[r2SCAN] C₂F₄O₄S in P2₁/c: r2SCAN electronic dielectric constant = 2.06
[r2SCANh] Al31Ge16SbS16 in P2: net magnetic moment μ = 0.00 μB per atom
[r2SCAN+rVV10] MnTiSe4 in P2/m (remark: the magnetic order is undecided): largest site-resolved magnetic moment = 3.25 μB, spontaneous magnetization = 0.27 T, unsigned degree of spin polarisation at E_F = 76 %, energetic preference for ferromagnetism over the lowest-lying alternative ordering = 2 meV per magnetic atom
[r2SCAN] Te₂Y₃(100) in Pnma (remark: on (100), next to Y): r2SCAN E_act for CH₄_ads dissociation = 0.63 eV, r2SCAN CH₄(g) dissociative chemisorption barrier = 0.417 eV, r2SCAN energy of CH₄ fragments coadsorbed on neighboring sites = -1.09 eV, E_TS for CH₄ dissociation in r2SCAN = 0.42 eV
[r2SCAN] B₄Ta₂Ti in Immm: mean specific surface energy of the Wulff polyhedron = 3.456 J/m2, area fraction of the dominant facet family in the Wulff shape = 38 %, flatness of the Wulff polyhedron = 1.01, elongation of the Wulff polyhedron = 1.04, sphericity of the equilibrium crystal shape = 0.95, E_f of a 5 nm nanoparticle = -0.693 eV atom⁻¹
[r2SCAN+D4] Te₅Ti in Cmcm, orbitals: Te Ti: Te s contribution to the DOS at the Fermi level of the freestanding layer = 4 %, proportion of tellurium p states in the Fermi-level density of states of the isolated monolayer = 76 %, Ti s contribution to the DOS at the Fermi level of the freestanding layer = 0.00 %, Ti-d fraction of N(E_F) for the isolated layer = 16 %
[r2SCAN] C₂Ho₂Mo in P4₂/mnm: K_0 = 155 GPa
[r2SCAN] FeGa35N36 in P3m1, (0001) surface (remark: may be polar): surface energy γ = 2.69 J/m2
[r2SCAN] Fe₂Ge₃Mn in Cmmm: lowest formation energy of an A_B + B_A antisite defect pair = 0.01 eV
[r2SCAN+D4] Y3ZnC3 in Pmma, (102) surface: electron work function = 2.96 eV
[r2SCAN+rVV10] Br₆Li₂Re in P3̄1m: net magnetic moment μ = 0.00 μB per atom
[r2SCAN] N₂NbY(111) in Pnma: electron work function = 3.18 eV
[r2SCAN, against HSE06's band edges] AgCu2SbSe4 in I-42m, interstitial N: donor level below the CBM = 0.19 eV, depth ΔE of the deepest defect level from the closer of E_c and E_v = 0.09 eV
[r2SCAN] Mg₄O₉Sb₂ in P3̄c1: D_calc = 5.00 g/cm³, E_compound − E_competing phases = -12 meV per atom, cohesive energy E_c = 4.86 eV atom⁻¹
[HSE06] CuHfKTe₃ in P2₁/m: calculated minimum vertical gap between the valence and conduction bands = 0.58 eV, calculated electronic band gap E_g with SOC included = 0.38 eV
[r2SCAN+rVV10] Bi₂SrTe₄(0001) in R3̄m: depth of the conduction band minimum below the vacuum level in semilocal DFT = 4.43 eV, semilocal ionisation potential IP = E_vac − E_V = 5.33 eV
[a fit to the RPA's screening (on r2SCAN's bands)] Ca₁₈HgO₂₇Sr₈ in R3̄m: screening wavenumber = 1.39 Å⁻¹
[r2SCAN+rVV10] As₂SeTe₂ in R3̄m: net magnetic moment μ = 0.00 μB per atom
[r2SCAN+rVV10] BF₃Na₂O₄S(100) in P1̄: ionisation energy = 7.27 eV
[r2SCAN] NbTc₂Ti(210) in Fm3̄m: surface energy γ = 3.13 J/m2
[PBEsol] CrNb₂Sb₅Ti₈ in I422: net magnetic moment μ = 0.00 μB per atom
[r2SCAN+rVV10] Mg₆SSe₅ in C2/m: ΔH_f = -1.50 eV atom⁻¹
[r2SCAN+rVV10] SbAs3Te6 in P21/m, (20-5) surface: surface energy γ = 0.21 J/m2
[r2SCAN] ZrPt2In7 in I4/mmm, (103) surface: electron work function = 3.98 eV